formula, system, functional, remark, result
free-standing rock-salt (Fm-3m) MgO(100) slab with 7 cation layers, "1 Zn_Mg in a bare 3×3 cell of 79 Å², dopants in the first subsurface cation layer", LDA on r²SCAN+rVV10 geometries, not checked against measurements, solution energy (taking up wurtzite ZnO and giving off rock-salt MgO) 0.089 eV per Zn; change in the vacuum level difference across the slab relative to the undoped slab (surface closer to the dopants minus surface farther away) 0.01 eV
"t-ZrO2 (101) slab in vacuum (P42/nmc, 6 cation layers)", "indexed to lattice parameters 3.6, 3.6 and 5.2 Å, clean slab, each 45 Å² surface cell containing 1 O vacancy and 1 Zn on outermost-layer Zr sites", PBEsol on r²SCAN+rVV10 geometries, not checked against measurements; the doped film is only metastable, energy of solution with wurtzite ZnO as reactant and monoclinic ZrO2 as product 0.344 eV per Zn; change in the vacuum level difference across the slab relative to the undoped slab (surface closer to the dopants minus surface farther away) -0.01 eV